DFT results

We ran PBEsol on ZnNa₂GeSeS₃ [Cm, no. 8] and found that its calculated bandgap energy is 1.1 eV.